Calculated properties

1. Fm-3m BaO(100) on I213 Hg3S2Cl2(100): r2SCAN+rVV10 with HSE06 band edges valence offset (film less substrate) 0.74 eV, conduction offset (film less substrate) 0.89 eV
2. Ta3N5 (110) (Cmcm)/InGaN2 (010) (Pmc21) [wurtzite (10-10)] interface: r2SCAN+rVV10 with HSE06 band edges valence offset (film less substrate) 0.35 eV, conduction offset (film less substrate) 0.99 eV
3. Fm-3m NaF(100) on Fd-3m Si(111): r2SCAN+rVV10 with HSE06 band edges valence offset (film less substrate) -5.85 eV, conduction offset (film less substrate) 1.87 eV
4. Sc2O2S (0001) (P63/mmc)/AgScO2 (0001) (R-3m) interface: r2SCAN+rVV10 with HSE06 band edges valence offset (film less substrate) -1.81 eV, conduction offset (film less substrate) -2.09 eV
5. AgScSe2 (10-10) (P-3m1)/NdOCl (001) (P4/nmm) interface: r2SCAN+rVV10 with HSE06 band edges (remark: 4f levels left out) valence offset (film less substrate) 2.53 eV, conduction offset (film less substrate) -2.06 eV
6. R-3m CdCl2(0001) on Fm-3m CdO(100): r2SCAN+rVV10 with HSE06 band edges valence offset (film less substrate) -3.46 eV, conduction offset (film less substrate) 0.52 eV
7. Ho2O2Se (01-11) (P-3m1)/MgTiO3 (01-12) (R-3) interface: r2SCAN+rVV10 with HSE06 band edges (remark: 4f levels left out) valence offset (film less substrate) 2.54 eV, conduction offset (film less substrate) 0.23 eV
8. GaN (110) (F-43m)/In4Te3 (010) (Pnnm) interface: r2SCAN+rVV10 with HSE06 band edges valence offset (film less substrate) -1.54 eV, conduction offset (film less substrate) 1.00 eV
9. MgCl2 (0001) (P-3m1)/ZnSe (110) (F-43m) interface: r2SCAN+rVV10 with HSE06 band edges valence offset (film less substrate) -2.82 eV, conduction offset (film less substrate) 1.84 eV
10. Ga2AsP (100) (P-4m2) [zincblende (110)]/K2SiF6 (110) (Fm-3m) interface: r2SCAN+rVV10 with HSE06 band edges valence offset (film less substrate) 6.00 eV, conduction offset (film less substrate) -2.44 eV
11. AgAlS2 (110) (I-42d)/CaZn2As2 (10-11) (P-3m1) interface: r2SCAN+rVV10 with HSE06 band edges valence offset (film less substrate) -1.79 eV, conduction offset (film less substrate) 0.19 eV
12. ZrSe3 (001) (P21/m)/BN (0001) (P63/mmc) interface: r2SCAN+rVV10 with HSE06 band edges valence offset (film less substrate) 1.07 eV, conduction offset (film less substrate) -3.50 eV
13. CaSnO3 (10-14) (R-3)/LaSeF (10-12) (P63/mmc) interface: r2SCAN+rVV10 with HSE06 band edges valence offset (film less substrate) -2.71 eV, conduction offset (film less substrate) -0.35 eV
14. Pnma SrH2(001) on P-3m1 ZrSe2(0001): r2SCAN+rVV10 with HSE06 band edges valence offset (film less substrate) 0.20 eV, conduction offset (film less substrate) 3.57 eV
15. R-3c IrF3(10-14) on Pm-3m BaSnO3(110): r2SCAN+rVV10 with HSE06 band edges valence offset (film less substrate) 1.79 eV, conduction offset (film less substrate) 2.44 eV
16. YNiSb (100) (F-43m)/PrOBr (001) (P4/nmm) interface: r2SCAN+rVV10 with HSE06 band edges (remark: 4f levels left out) valence offset (film less substrate) 4.09 eV, conduction offset (film less substrate) -0.88 eV
17. ZnGeAs2 (100) (I-42d)/CuBr (100) (F-43m) interface, fit 2: r2SCAN+rVV10 with HSE06 band edges (remark: not checked against measurements) valence offset (film less substrate) 0.37 eV, conduction offset (film less substrate) -0.80 eV
18. InGaP2 (100) (P-4m2) [zincblende (110)]/InN (11-20) (P63mc) interface: r2SCAN+rVV10 with HSE06 band edges valence offset (film less substrate) 0.52 eV, conduction offset (film less substrate) 1.61 eV
19. Mg3Sb2 (0001) (P-3m1)/SnS (100) (Pnma) interface: r2SCAN+rVV10 with HSE06 band edges valence offset (film less substrate) 1.12 eV, conduction offset (film less substrate) 0.40 eV
20. P-3m1 Ge2Sb2Te5(0001) on P-3m1 Pr2O3(01-11): r2SCAN+rVV10 with HSE06 band edges (remark: 4f levels left out) valence offset (film less substrate) 1.70 eV, conduction offset (film less substrate) -3.17 eV
21. InVO4 (010) (Cmcm)/BaGeO3 (001) (P212121) interface: r2SCAN+rVV10 with HSE06 band edges valence offset (film less substrate) 0.18 eV, conduction offset (film less substrate) -0.67 eV
22. ZnSe (110) (F-43m)/Si3Ge (112) (P-4m2) [diamond structure (110)] interface: r2SCAN+rVV10 with dielectric-dependent hybrid r2SCAN band edges (remark: not checked against measurements) valence offset (film less substrate) -1.49 eV, conduction offset (film less substrate) 0.45 eV
23. AlAsO4 (0001) (P3121)/Ho2O2Se (0001) (P-3m1) interface: r2SCAN+rVV10 with HSE06 band edges (remark: 4f levels left out) valence offset (film less substrate) -4.32 eV, conduction offset (film less substrate) -1.05 eV
24. YNiBi (110) (F-43m)/ThO2 (110) (Fm-3m) interface: r2SCAN+rVV10 with HSE06 band edges valence offset (film less substrate) 4.26 eV, conduction offset (film less substrate) -1.55 eV